First-principles data

[r2SCAN+D3(BJ)] niobium tin sulfide (NbSn3S8) (P-3m1, #164), at 0.5 GPa: lattice constant a = 7.294 Å, lattice parameter c = 5.780 Å, crystal density = 4.399 g/cm³, average nearest-neighbor distance = 2.520 Å, shortest S–neighbor distance in the first coordination shell = 2.488 Å, largest S–ligand distance in the first coordination shell = 2.579 Å
[DFT-r2SCAN] Y3AsS2 (P-3m1): lattice constant a = 3.992 Å, lattice parameter c = 9.697 Å, crystal density = 5.036 g/cm³, average nearest-neighbor distance = 2.806 Å, average distance d_avg from As to the 6 nearest atoms = 2.838 Å
[DFT-HSE06] BaHfV2O8 (P-3m1): lattice constant a = 5.606 Å, lattice parameter c = 7.303 Å, crystal density = 4.559 g/cm³, average nearest-neighbor distance = 1.813 Å
[DFT-HSE06] InGa3As4 (I-42m), at 1.5 GPa: lattice constant a = 5.750 Å, lattice parameter c = 11.48 Å, crystal density = 5.456 g/cm³, average nearest-neighbor distance = 2.466 Å, shortest As–neighbor distance in the first coordination shell = 2.441 Å, largest As–ligand distance in the first coordination shell = 2.601 Å
[DFT-r2SCAN] intermetallic TiNb2Pt (Ama2, #40): lattice constant a = 5.136 Å, length of lattice vector b = 7.244 Å, lattice parameter c = 7.223 Å, crystal density = 10.60 g/cm³, average nearest-neighbor distance = 2.626 Å
[DFT-r2SCAN] iridium indium boride (Ir2In2B) (Immm, #71), at 4.5 GPa: lattice constant a = 3.288 Å, length of lattice vector b = 5.554 Å, lattice parameter c = 8.509 Å, crystal density = 13.36 g/cm³, average nearest-neighbor distance = 2.389 Å, shortest Ir–neighbor distance in the first coordination shell = 2.111 Å
[DFT-HSE06] potassium tantalum arsenide (KTaAs2) (I-42d, #122), (001) in-plane biaxial strain of +1.6%: lattice constant a = 7.236 Å, lattice parameter c = 10.50 Å, crystal density = 4.467 g/cm³, average nearest-neighbor distance = 2.696 Å, shortest K–neighbor distance in the first coordination shell = 3.449 Å, largest K–ligand distance in the first coordination shell = 3.449 Å
[DFT-r2SCAN] Mg3ZnO4 (Cmmm), -2% biaxial strain in the (001) plane: lattice constant a = 5.839 Å, length of lattice vector b = 8.262 Å, lattice parameter c = 3.018 Å, crystal density = 4.614 g/cm³, average nearest-neighbor distance = 2.060 Å, shortest O–neighbor distance in the first coordination shell = 2.043 Å